DFT results

[r2SCAN] Zr3Ti3Cr6Ge5Si(11-20) slab (P-62m): surface energy = 2.04 J/m2
[r²SCAN+U] HfV4O6 (C2/m): bulk modulus = 152 GPa
[r2SCAN] MnFeGa (P63/mmc): density = 7.50 g/cm³, cohesive energy = 3.68 eV/atom, states at Fermi level = 0.219 per eV per atom
[r2SCAN] MnNiAl2 (P4/mmm): volume = 12.7 Å³/atom